tetragonal LiCuAl2Se4 (No. 82), neutral Al antisite on the Cu site, relative to the pure elements, supercell of 64 atoms by r2SCAN meta-GGA => E_f 2.45 eV
tetragonal Ba8Bi5Se (No. 82), neutral Bi vacancy (site 1 of 2), cell size N_atoms = 28 by DFT-LDA => N(E) within ~0.4 eV of E_F 0.161 states/eV per atom
Y3PtIn5 (P-62m), (10-10) surface, 6.4 Å film by DFT-LDA => vacuum work function 3.48 eV
monoclinic Cd4HgS4Se(0 1 0) surface (No. 8), 6.2 Å thick by AM05 => ionization potential 5.66 eV
tetragonal CdAs2 (No. 98), substitutional Ru impurity at the Cd site, substituted fraction x = 1/8 by TASK => net μ_spin per cell 2 μ_B, maximum site-projected spin moment 1.499 μ_B
CrF5 (C2/c) by HSE03 (remark: doubtful) => calculated widest band gap in the vicinity of the Fermi level 2.128 eV
cubic ZrIrNiAl(1 1 0) surface (No. 216), 6.6 Å thick by DFT-LDA => N(E) within ~0.2 eV of E_F 0.581 states/eV per atom
monoclinic SbSeCl (No. 12), isolated sheet, 2L by r²SCAN+D3(BJ) => reciprocal of the direction-averaged inverse hole effective mass 0.650 m₀
orthorhombic RhCu5Al6 (No. 65) by optB88-vdW => N(E) within ~0.4 eV of E_F 0.186 states/eV per atom
orthorhombic Sr2CdO3 (No. 71) by HSE06 hybrid DFT => conduction-band effective mass 0.34 m₀
rhombohedral MgAl2Se4 (No. 166) by r²SCAN+D4 (remark: doubtful: it includes the strain energy of another functional's geometry) => E_f -1.14 eV atom⁻¹
rhombohedral Hf8CN4 (No. 166), substitutional O impurity at the N site (site 2 of 2), substituted fraction x = 1/8 by HSE06 hybrid DFT => energy of substitution -0.80 eV
rhombohedral Zr3NbN4 (No. 166), substitutional Ta impurity at the Nb site, substituted fraction x = 1/4 by DFT (PBEsol) => energy of substitution 0.09 eV
orthorhombic Li2NbVS4 (No. 38) by PBEsol+DMFT => largest lasting magnetic moment of any d shell in the paramagnetic regime 0.112 μ_B, maximum instantaneous local moment of a d shell 1.857 μ_B
orthorhombic CsCuBi2S4 (No. 63) by PET-OMat-S (machine-learned potential) => bulk modulus K 41 GPa
orthorhombic Ag6Cu5Al (No. 38), neutral B at an interstitial site, cell size N_atoms = 36 by r2SCAN meta-GGA => displacement d_max of the most displaced host atom 0.416 Å
monoclinic RhAsP (No. 4) by DFT (PBEsol) => V/N 15.9 Å³ per atom
Mg2LaZn3 (P6/mmm) by vdW-DF-C09 => N(E) within ~0.4 eV of E_F 0.451 states/eV per atom
monoclinic Cs4Pb3GeSb4 (No. 8) by HSE06 hybrid DFT => average bond length from Ge to its 3 closest atoms 2.826 Å, average bond length from Pb to its 3 closest atoms 3.002 Å
tetragonal Nb2Fe (No. 140), substitutional Co impurity at the Fe site, substituted fraction x = 1/8 by r2SCAN meta-GGA => N(E) within ~0.4 eV of E_F 1.065 states/eV per atom
orthorhombic RuB2 (No. 59), substitutional Lu impurity at the Ru site, substituted fraction x = 1/8 by DFT (PBEsol) => N(E) within ~0.4 eV of E_F 0.282 states/eV per atom
orthorhombic TaNb2MoSe8 (No. 25), neutral Mo antisite on the Se site (site 4 of 4), relative to the pure elements, supercell of 24 atoms by r²SCAN+rVV10 => E_f 4.13 eV
MgPdGa (P-62m), (10-10) surface, 8.5 Å film by vdW-DF-cx => N(E) within ~0.2 eV of E_F 0.373 states/eV per atom
NiAs-type AlAs (P63/mmc) by rSCAN => calculated electronic band gap 0.00 eV [lab value: AlAs (F-43m): band gap = 2.16 eV (298 K)]
V3Rh5 (Amm2), neutral Rh vacancy (site 3 of 3), 32-atom cell by AM05 => N(E) within ~0.4 eV of E_F 1.081 states/eV per atom
monoclinic Pt7Ag5 (No. 8) by r2SCAN meta-GGA => N(E) within ~0.4 eV of E_F 0.801 states/eV per atom
rhombohedral AlBAs2(11-20) surface (No. 160), 7.3 Å thick by DFT (PBEsol) => ionization potential 5.17 eV
tetragonal Pd3Ge (No. 140), substitutional Cu impurity at the Pd site (13-fold site), substituted fraction x = 1/24 by HSE06 hybrid DFT => N(E) within ~0.4 eV of E_F 0.205 states/eV per atom
monoclinic LuBiO4 (No. 15), neutral Lu vacancy, relative to the pure elements, supercell of 24 atoms by MACE-MPA-0 (machine-learned potential) => E_f 13.76 eV
monoclinic Pt5Al(1 0 0) surface (No. 12), 11.5 Å thick by r2SCAN meta-GGA => vacuum work function 5.36 eV
orthorhombic Zn3SSeTe(1 0 0) surface (No. 44), 10.1 Å thick by OFR2 => ionization potential 5.31 eV
hexagonal Co2Al5 (No. 194) by vdW-DF (remark: doubtful: the average over energy may be far from the value at the Fermi level itself, and can even change the other way) => N(E) within ~0.4 eV of E_F 0.278 states/eV per atom